LAK on r2SCAN geometries run on amorphous InGaZnO4 of low density (5.53 g/cm³), O atom (bonded to 2 Ga and 2 Zn at 1.88 to 2.26 Å), defect-free, quenched sample 8 (remark: such values missed their lab check; a learned potential made the glass; the sign means little, as η is near 1) finished: NQCC C_Q for ¹⁷O = -2.50 MHz
optB88-vdW//r2SCAN+rVV10 run on dried a-SiO2 substrate with strained Si exposed at the surface and free OH at 1.4 groups/nm², reaction Hf(NEtMe)4 → Hf(NEtMe)3* + NEtMe* (with further changes of bonds, opening one of the surface's Si-O bonds; Hf(NEtMe)4 = tetrakis(ethylmethylamido)hafnium), simulation cell cross-section 1.45 nm² (remark: not checked against measurements; one patch of a glass that a learned potential made; other bonds change too; the slab has a lower form) finished: adsorbed-product state energy with respect to the isolated reactants (with annealing of the surface) = -6.07 eV
RPBE run on NiAs-type NiBi [No. 194] finished: length of lattice vector a = 4.223 Å, c-axis lattice parameter = 5.305 Å; vs observed: a = 4.07, c = 5.36 Å (NiAs type, composition may deviate from nominal)
HSE06 on r2SCAN geometries run on In-Ga-Zn oxide (amorphous, 2:3:1 metal atomic ratio), O atom (neighbours Ga at 1.90 Å (which has 5 O), In at 2.16 Å (5 O), In at 2.17 Å (6 O); 3.92 Å from the defect) at an O vacancy (charge 0; the missing O was bonded to 1 In and 2 Ga; nearest metals Ga at 1.4 Å, Ga at 1.7 Å, In at 2.3 Å, Ga at 3.5 Å and Zn at 3.6 Å) (remark: such values missed their lab check; a learned potential made the glass; the sign means little, as η is near 1) finished: NQCC C_Q for ¹⁷O = 3.16 MHz, quadrupolar asymmetry = 0.99
r2SCAN on r2SCAN+rVV10 geometries run on slab model of the orthorhombic Pca21 HfO2 (111) surface (free-standing, 5 cation layers), polar c axis, 45 Å² surface cell with 4 H2O adsorbed per face and 1 H⁺ moved from the P+ face to the P− face (remark: not checked against measurements) finished: surface energy (mean of both faces, relative to the crystal and free H2O at 0 K) = -0.33 J/m2, energy measured from the monoclinic (P21/c) bulk and a reservoir of free H2O at 0 K = -31.2 meV per cation, energy of the uncleaved crystal above the bulk monoclinic phase (space group P21/c) = 61.7 meV per cation, H2O uptake energy per cell with respect to the clean slab (negative values favor uptake) = -10.278 eV
rev-vdW-DF2 run on Si(111), with one H on each top Si atom, band of the symmetric C-H stretch of CH3 bonded to Si (3 modes per cell) at the reacting site after the step Si-H* + SiMe3(NMe2) → Si-SiMe3* + HNMe2, 1.2 nm² cell (remark: the product may have lower forms) finished: average length of the stretching bonds = 1.104 Å
HSE run on 2H-MoTe2 [No. 194], As replacing Mo (remark: this method missed its lab check) finished: highest stable defect charge state = 1 e
RPBE//rev-vdW-DF2 run on Ru(Me-amd)2(CO)2 adsorbed on Ru(10-11), Me-amd: N,N'-dimethylacetamidinate (remark: the same calculation in rev-vdW-DF2 missed its lab check; some starts fell apart, so it may be short-lived) finished: chemisorption or physisorption energy (negative if bound) = -1.30 eV, E_form (ref. Ru(s), CH4(g), NH3(g), H2O(g), H2(g)) = 13.95 eV
r2SCAN + Boltzmann transport with a constant mean free path run on BaZn5 [Cmcm], r2SCAN structure, axes c < b < a (remark: not checked against measurements) finished: three-axis average of the transverse orbital MR at a field-mean free path product of 100 T nm = 3.9 %, three-axis average of the transverse orbital MR at a field-mean free path product of 1000 T nm = 76 %, orbital contribution to the longitudinal magnetoresistance at Bλ = 100 T nm, averaged over x, y and z = 1.4 %, orbital contribution to the longitudinal magnetoresistance at Bλ = 1000 T nm, averaged over x, y and z = 23 %
r2SCAN+rVV10 run on slab model of the orthorhombic Pca21 ZrO2 (001) surface (free-standing, 6 cation layers), polar axis c, in-plane lattice relaxed, with areas as cut, with 1 × (OH⁻ added on the positive face and H⁺ added on the negative face) per 27 Å² cell (remark: not checked against measurements; sensitive to the arrangement of H) finished: E_vac(P+ face) − E_vac(P− face) = 0.00 eV
ωB97M-V//PBE0-D3(BJ) run on gas-phase reaction TaH(OMe)4 → Ta(OMe)3 + MeOH (remark: not checked against measurements) finished: ΔrH(298 K) = 239.2 kJ/mol, reaction Gibbs free energy at 298 K and 1 bar = 176 kJ/mol, reaction Gibbs free energy at 500 K and 1 bar = 133 kJ/mol, reaction Gibbs free energy at 700 K and 1 bar = 92 kJ/mol
r2SCAN+rVV10 run on β-Si3N4(0001) with 6.0 NH2 and 6.0 NH per nm², band of the rock of CH3 bonded to N (mixed with the antisymmetric deformation of CH3 bonded to N; the highest in wavenumber of 3 such; 2 modes per cell) at the reacting site after the step N-H* + SiMe2(NMe2)2 → N-SiMe(NMe2)2* + CH4, 1.5 nm² cell (remark: the product may have lower forms) finished: assigned motion's contribution to the vibrational band = 57 %
rev-vdW-DF2 run on Pt in place of one Mo atom 4.4 Å below the Mo(110) surface finished: Pt z-coordinate relative to the top atoms of the clean slab (positive towards vacuum) = -4.39 Å, off-site displacement of Pt = 0.02 Å, shortest Pt–Mo distance = 2.77 Å, Bader charge on Pt = -1.21 e, maximum host-atom displacement = 0.06 Å
HSE run on 4H-SiC [P63mc], Y on Si's site, in its lowest form at each charge (remark: not checked against measurements) finished: lowest eigenvalue of the elastic dipole tensor in charge state 0 (positive for lattice expansion) = 15.2 eV, second-largest principal component of the elastic dipole tensor for charge state 0 (positive if the defect expands the lattice) = 21.6 eV, elastic dipole tensor, max. principal value (q = 0, > 0 for expansion) = 23.6 eV
harmonic transition-state theory on RPBE//rev-vdW-DF2 run on PFO* → PO* + F* on Rh(111) finished: log10 kf(200 °C) in s⁻¹ = 4.7, log10 kf(300 °C) in s⁻¹ = 6.3, log10 kf(400 °C) in s⁻¹ = 7.3, log10(k_rev/s⁻¹) at 300 °C, per site at unit coverages = 8.6
transition-state theory on optB88-vdW//r2SCAN+rVV10 run on clean (100)-oriented TiN surface, pivalic acid adsorbed, simulation cell cross-section 1.16 nm² (remark: not checked against measurements) finished: Arrhenius activation energy Ea,des for desorption of the intact molecule, T = 250 °C = 1.23 eV, log10 of the first-order rate constant for molecular desorption in s⁻¹ at 150 °C = 3.2, log10 of the first-order rate constant for molecular desorption in s⁻¹ at 250 °C = 6.0, log10 of the first-order rate constant for molecular desorption in s⁻¹ at 350 °C = 7.9, log10 of the first-order rate constant for molecular desorption in s⁻¹ at 450 °C = 9.2